Within r2SCAN meta-GGA, CdRuNi2C (P4/mmm) (+4.5% uniaxial strain along [100]) is found to have a density of states within about 0.2 eV of the Fermi level of 0.415 states/eV per atom, an energy relative to the unstrained cell of 16.41 meV/atom and a uniaxial stress, positive in tension of 9.361 GPa.